| compound | space group | case | method | remark | work function [eV] |
|---|---|---|---|---|---|
| Co$_{2}$AgCu(11$\bar{2}$0) slab | No. 160 | 7.8 Å film | HSE06 | doubtful: the run may have ended in a false, metastable or unconverged electronic or spin state | 4.13 |
| SrIrCuZn(11$\bar{2}$0) slab | No. 160 | 4.3 Å film | HSE06 | - | 3.64 |
| TiAuAl | F-43m | (110) surface, 10.7 Å film | LDA | - | 3.94 |
| VPd$_{6}$Cu$_{5}$(010) slab | No. 65 | 5.8 Å film | HSE06 | - | 4.46 |